## OH-covered SiO$_2$ (101) surface (α-cristobalite model) with 4.9 (Si-O)3Si-OH groups per nm², etch step (*O)3SiF + HF(g) → (*O)2SiF2 + *OH (HF breaking the Si-O back bond, with a neighbouring group of the surface as the proton's relay), lateral cell area of 1.63 nm²
RPBE//r²SCAN+rVV10 results
remark: not checked against measurements
adsorption energy of the reactant in the initial state, negative when bound: -0.36 eV
E(product) − E(separated reactants): 0.57 eV
minimum ΔE$_{rxn}$ over the sites sampled (separated reactants → product): -0.07 eV

## *Si$_2$H$_6$ → *SiH$_3$SiH$_2$ + *H on TaSi$_2$(10$\bar{1}$2) (Si-terminated)
optB88-vdW//rev-vdW-DF2 results
remark: the same calculation in rev-vdW-DF2 missed its lab check; an adsorbate has partly split; it probably has a faster way to split; the saddle is mainly another motion than the bond's breaking; further bonds break past the saddle
intrinsic activation energy of the surface step, from the adsorbed reactant: 0.18 eV

## amorphous indium gallium zinc oxide with an atomic ratio of In:Ga:Zn = 1:1:2, In atom (bonded to 5 O; 3.27 Å from the defect) at interstitial H (charge -1; as H on metal; nearest metals Zn at 1.5 Å, In at 2.0 Å, In at 3.3 Å, Zn at 3.6 Å and In at 3.7 Å)
r2SCAN results
remark: not checked against measurements; a learned potential made the glass; usually not the lowest form at this charge; includes a lasting rearrangement of the glass; without the cell's charged background, about 0.2 eV higher per unit of positive charge; with the core hole its sign may differ
In 1s binding energy shift without final-state effects, relative to the In average in the defect-free film: -0.12 eV
initial-state contribution to the In 1s binding energy shift, referenced to the same atom with no defect present: -0.04 eV

## cubic Y2O3 (Ia-3), N on O's site next to interstitial H, in its lowest form at each charge
HSE06 results
remark: not checked against measurements
relaxation volume ΔV$_{rel}$ of the 0 charge state: 3.6 Å^3
lowest (most negative or least positive) strain derivative of the formation energy among defect orientations, (001) biaxial tension, q = 0: -50 meV/%
upper bound over defect orientations of the formation energy change per unit tensile biaxial strain in the (001) plane, defect charge 0: -11 meV/%
lowest slope of formation energy vs. tensile strain among defect orientations, uniaxial stress along [110], charge 0: -41 meV/%
rate of change of the formation energy with uniaxial-stress tensile strain along [110], q = 0, highest value over orientations: 7 meV/%

## reaction Mo(N(CH3)2)* + O* → Mo(CH3NCH2)* + OH* on Mo(111)
rev-vdW-DF2 results
remark: this method puts whole depositions too far uphill
reaction energy at infinite separation of the adsorbed species: 0.60 eV

## Si$_{30}$C$_{10}$O$_{55}$H$_{30}$ model of organosilicate glass (SiCOH) with a methyl-to-silicon ratio of 1:3, reaction Si-O + H2O → Si-OH + H-O of one molecule with one Si-O bond, with the unreacted molecule next to a single site chosen for low TS energy (bond length 1.64 Å, attacked Si bound to 3 O and 1 C, leaving O bound to 2 Si at 124° to the bond)
r²SCAN+rVV10 results
remark: the glass is a bond-switching model
net charge on the attacked Si by Bader partitioning: 3.14 e
leaving O Bader charge: -1.63 e
q$_{Bader}$(O of the molecule): -1.27 e
AIM charge on the hydrogen atom being transferred: 0.63 e

## t-phase HfO$_2$ (space group P42/nmc) with 6.25 cation% Gd and 6.25 cation% Nb, fully relaxed Hf$_{28}$Gd$_2$Nb$_2$O$_{64}$ supercell, one special quasi-random structure
r²SCAN+rVV10 results
remark: not checked against measurements; the tetragonal cell is distorted, and is tetragonal only on average
min(a$_{pc}$, b$_{pc}$, c$_{pc}$): 5.073 angstrom
intermediate pseudocubic lattice parameter: 5.088 angstrom
longest pseudocubic lattice parameter: 5.188 angstrom

## reaction Al(CH3CH(CH2)CH3)2(iPr-amd)* → Al(CH3CH(CH2)CH3)2* + iPr-amd* on Al/Co-terminated CoAl(110), iPr-amd: N,N'-diisopropylacetamidinate
harmonic transition-state theory on RPBE//rev-vdW-DF2 results
remark: the reactant is unbound in this method, so this means little
log10(k$_f$/s⁻¹) at 200 °C: 12.6
log10(k$_f$/s⁻¹) at 300 °C: 12.7
log10(k$_f$/s⁻¹) at 400 °C: 12.9

## monoclinic ordered Hf$_{0.5}$Zr$_{0.5}$O$_2$ (#7), H–C defect pair (H$_\text{i}$–C$_\text{O}$), polar orthorhombic phase, Hf and Zr in alternate (001) planes, charge 0, spin 1/2, on the O site with 2 Hf and 1 Zr at a mean 2.11 Å, about C1 symmetry, nucleus: O with 2 Hf at 2.04 to 2.19 Å and 1 Zr at 2.14 Å, 2.63 Å from the atom with the most spin
HSE06 results
remark: this charge is never the stable one
isotropic part of the ¹⁷O hyperfine tensor: -20.9 MHz
¹⁷O anisotropic HFCC A$_{aniso}$ (A∥ = A$_{iso}$ + 2A_aniso): -8.58 MHz
¹⁷O quadrupolar coupling constant C$_Q$: 1.45 MHz
asymmetry parameter of the electric-field-gradient (EFG) tensor: 0.46
∫(ρ↑ − ρ↓) dV over the atom's Voronoi cell: 0.052 electrons
N$_s$↑ − N$_s$↓ in the atom's PAW sphere: 0.003 electrons

## diamond cubic Si (Fd-3m), Al on Si's site next to Ga on Si's site, charge -1, spin 1/2, about C3v symmetry, nucleus: Si with 4 Si at 2.35 to 2.36 Å, 6.09 Å from the atom with the most spin, mean of 3 alike
HSE06 results
remark: the isotropic part lacks core polarization
²⁹Si Fermi contact term: -14.9 MHz
anisotropic ²⁹Si hyperfine constant b (A∥ = a + 2b): -3.35 MHz

## monoclinic ZnGaInO$_4$ (#10), vacancy–Zn defect pair (VO–ZnGa), ordered cation arrangement, most stable geometry at each charge q
HSE06 results
remark: not checked against measurements
trap level E$_t$ − E$_v$ (1-/1+): 2.96 eV
d(E$_T$ − E$_V$)/dp, +1/-1 level: -23 meV/GPa
pressure coefficient of the depth of the (+1/-1) charge transition level below the conduction band edge: 46 meV/GPa

## gas-phase reaction [Ag(OH)]2 → 2 Ag(OH)
ωB97M(2)//PBE0-D3(BJ) results
remark: not checked against measurements
enthalpy of dissociation at 298 K: 179.3 kJ mol⁻¹

## gold cluster (n = 6) on a monolayer MoS$_2$ support, before reaction with the surface
HSE06+D3(BJ)//r²SCAN+rVV10 results
remark: the same calculation in r2SCAN+rVV10 missed its lab check; the flat form isn't level
energy of the heaped or upright form less the flat-lying form: 0.22 eV

## bare Ru(0001), tricarbonyl(trimethylenemethane)ruthenium adsorbed on a full inhibitor layer of 1,2,4-triazole (bound by triazole → C2H3N3*; 3.8 per nm²), less one molecule per cell,, 1.57 nm² cell
optB88-vdW//r²SCAN+rVV10 results
remark: not checked against measurements; it binds more strongly between the inhibitors
E$_{ads}$ of the molecule (negative = bound): -0.93 eV

## gas-phase dissociation CF3CF2CHF2⁻ (much stretched) → CHF2CF2 + CF3⁻, parent molecule: 1,1,1,2,2,3,3-heptafluoropropane
ωB97M-V//ωB97X-D3(BJ) results
remark: not checked against measurements; the ion is at best metastable
fragmentation energy at 0 K: 2.03 eV

## SiO2 on 4H-SiC(1-100), O atom (bonded to 2 Si at 1.61 to 1.62 Å with an angle of 147°; 6.0 Å into the amorphous SiO2 from the interface) in a stack
HSE06 results
remark: one small model of the interface
IAO-derived net atomic charge q(O) in the ground state: -0.93 e

## hexagonal Nb$_3$Se$_4$ (#176), crystal structure from r2SCAN
LAK results
resistivity–mean free path product for transport along a, constant-λ approximation: 343 ×10⁻¹⁶ Ω m²
product of bulk resistivity and electron mean free path for current along c, with constant mean free path: 17.9 ×10⁻¹⁶ Ω m²
ρ$_{0λ}$ from the directionally averaged conductivity in the constant-mean-free-path approximation: 48.6 ×10⁻¹⁶ Ω m²

## 4H-SiC (#186), Ta atom occupying a Si lattice site (TaSi), lowest-energy structure taken separately for each charge
DD-r²SCAN results
remark: not checked against measurements
Ω$_{rel}$ for q = +1 with E$_F$ at the valence-band maximum: 7.2 Å^3
Ω$_{rel}$ for q = +1 with E$_F$ at the conduction-band minimum: 7.7 Å^3
linear strain dependence of the formation energy under in-plane biaxial tension on (001), defect charge +1, Fermi level pinned at the valence band edge: -271 meV/%
linear coefficient of E$_f$(ε) for uniaxial stress in the [100] direction, ε > 0 in tension, charge state +1, ε$_F$ at the VBM: -108 meV/%

## amorphous indium gallium zinc oxide with an atomic ratio of In:Ga:Zn = 1:3:2, In atom (neighbours O at 2.04, 2.09, 2.10, 2.19 and 2.28 Å; nearest metal Ga at 3.10 Å; 5.02 Å from the defect) at an O vacancy holding one H (charge 0; as H on metal; the missing O was bonded to 3 Ga; nearest metals Ga at 1.8 Å, Ga at 1.8 Å, Ga at 2.0 Å, Ga at 3.5 Å and Zn at 3.5 Å)
HSE06 on r²SCAN geometries results
remark: not checked against measurements; a learned potential made the glass; it may ionize in a larger cell; this method's Ga and In couplings were 30 to 70% too small in two measured radicals; the isotropic part lacks core polarization; this form is never the stable one in HSE06
isotropic hyperfine parameter a for In-115: 180 MHz
smallest-magnitude eigenvalue of the In-115 hyperfine matrix: 176 MHz
intermediate-magnitude principal value of the ¹¹⁵In hyperfine tensor: 177 MHz
principal ¹¹⁵In hyperfine coupling constant of greatest magnitude: 187 MHz

## cubic AlRh (#221), random distribution of Ru on the Rh sublattice, Rh-site fraction 6%, overall site fraction 2.8/100
r²SCAN on PBEsol geometries results
rough proportion of the projected density of states (PDOS) at the Fermi energy due to rhodium: 90 %
rough proportion of the projected density of states (PDOS) at the Fermi energy due to aluminum: 5 %
rough proportion of the projected density of states (PDOS) at the Fermi energy due to ruthenium: 5 %

## h-BN (P63/mmc), La on B's site
HSE06 results
remark: the carriers may be the host's own
PL FWHM (300 K, electron capture, initial charge +1): 0.70 eV

## amorphous indium gallium zinc oxide with an atomic ratio of In:Ga:Zn = 2:1:3, O atom (bonded to 1 In, 1 Ga and 2 Zn; 2.77 Å from the defect) at an O vacancy holding one H (charge +1; as H on metal; the missing O was bonded to 1 In, 2 Ga and 1 Zn; nearest metals Ga at 1.8 Å, Zn at 2.0 Å, Ga at 2.3 Å, In at 2.6 Å and In at 3.3 Å)
LAK on r²SCAN geometries results
remark: such values missed their lab check; a learned potential made the glass
¹⁷O NMR quadrupolar coupling parameter C_Q: 1.84 MHz

## an O vacancy near the interface of amorphous Al2O3 on amorphous InGaZn4O7, 0.7 Å into the amorphous Al2O3 from interface 1, at a site bonded to 2 Al + 1 Zn
TASK results
remark: one site in one model; one charge is only metastable; includes a wider rearrangement of the stack; not converged with the cell's size; a lower structure may be missing; the same calculation in HSE06 missed its lab check
(+2/+1) charge transition level above the VBM of amorphous InGaZn$_4$O$_7$: 3.06 eV
(+2/0) charge transition level above the VBM of amorphous InGaZn$_4$O$_7$: 2.41 eV

## gaseous Ru(allyl)Br, name: (allyl)bromoruthenium
CCSD(T)//ωB97X-D3(BJ) results
remark: not checked against measurements
first vertical ionization energy: 8.21 eV
vertical EA: 1.76 eV
electron affinity E(optimized neutral) − E(optimized anion): 1.88 eV
anion vertical detachment energy: 1.95 eV

## bare Mo(110) vs. a-SiO$_2$ (4.1 OH/nm²), initial uptake of tricarbonyl(trimethylenemethane)ruthenium after the inhibitor pyridine (100 Pa; a layer with a one-molecule gap in each cell wherever it stays), precursor partial pressure 10 Pa
transition-state theory on optB88-vdW//r²SCAN+rVV10 (no better than guessing on published processes) results
remark: r2SCAN+rVV10 missed its lab check on sticking probabilities; first steps on ideal surfaces, not a film's selectivity; one patch of a glass that a learned potential made; the reference surface relaxed to a lower form; the slab has a lower form; this approach missed its lab check on selectivity; uptake on Mo(110) is rough
log10[uptake rate on Mo(110) / uptake rate on SiO$_2$] at 150 °C: -6.9

## cubic Rh (#225), suspended (100)-oriented film, 0.76 nm in thickness,, 4-atomic-layer film with current flowing along [001] at 300 K
r2SCAN results
remark: not checked against measurements; magnetic here, unlike the bulk, perhaps spuriously; functionals differ widely on its moments
ballistic-limit G/W: 17.4 G₀/nm
ballistic conductance per unit cross-sectional area: 1.77 ×10¹⁵ S/m²
per-area ballistic conductance ratio (G/A)/(G/A)_bulk: 0.746
σ/σ$_{bulk}$ (same constant τ): 0.564
G↑/(G↑ + G↓) in the ballistic limit (↑ = majority spin): 39 %

## one Ag atom on free-standing monolayer h-BN with a 21.8° tilt boundary of pentagons and heptagons, with B-B bonds, where it lands from above, in a periodic sheet of 96 atoms
r²SCAN+rVV10 results
remark: the cell has a second, opposite boundary
E$_{HOMO}$ vs. vacuum level on the side with the atom: -4.35 eV
lowest unoccupied eigenvalue aligned to the electrostatic vacuum potential on the atom's side: -3.43 eV

## amorphous ternary oxide containing indium and gallium in a mole ratio of 1 to 1, O atom (bonded to 1 In and 2 Ga; 3.98 Å from the defect) at interstitial H (charge -1; as a hydroxyl; nearest metals In at 2.4 Å, In at 2.5 Å, Ga at 2.8 Å, In at 2.9 Å and In at 3.0 Å)
LAK on r²SCAN geometries results
remark: such values missed their lab check; a learned potential made the glass; it may ionize in a larger cell; metals trap two of the electrons, and in HSE06 such forms are almost never as stable as charge +1; includes a lasting rearrangement of the glass
¹⁷O NMR quadrupolar coupling parameter C_Q: 6.17 MHz

## the aqueous cleavage of the Zn-O bond of Zn(OH)(H2O)2-OZn(OH)(H2O)2 (a cluster model of an oxide of In, Ga, Zn or Sn, such as IGZO or ITO) by oxalic acid, 3 further explicit waters, etchant at 1 mol/L, a path on which the metal first binds the new group
PBE0-D3(BJ)/SMD//B3LYP-D4 results
remark: this method missed its lab check; the change with temperature is unreliable; the metal has fewer neighbors than in many solids, so may react far more easily than its film; the metal may hold too few waters; ωB97M-V's barriers on metals are below measured ones; forms with a further bridge, which can be much lower, were left out
base-10 logarithm of the per-bond Eyring rate in s⁻¹ at 80 °C and an etchant concentration of 1 mol L⁻¹: 9.8

## Y substituting for Al at the (10-14) twin boundary in corundum Al2O3, substituting for Al 2.7 Å from the boundary plane, charge 0, one solute atom per 0.67 nm²
r2SCAN results
remark: not checked against measurements
bulk-to-segregation-site energy difference for the solute, substitutional in bulk Al$_2$O$_3$ as reference (negative = exothermic segregation): -0.43 eV

## HfF$_4$ (amorphous), reaction Hf* + 4 F* + 3 HCl(g) → Hf vacancy + HfFCl3(g) + 3 HF(g) at a top Hf atom (originally bonded to 6 F), lateral cell area of 1.39 nm²
rev-vdW-DF2//r²SCAN+rVV10 results
remark: r2SCAN+rVV10 missed its lab check on which materials etch; one site of one small amorphous model
overall reaction energy, normalised to the number of atoms removed: 2.86 eV

## gas-phase dissociation Hf(NH2)(NMe2)3⁻ → Hf(NMe2)3 + NH2⁻
ωB97M-V//ωB97X-D3(BJ) results
remark: not checked against measurements; the ion is at best metastable
fragmentation energy at 0 K: 3.25 eV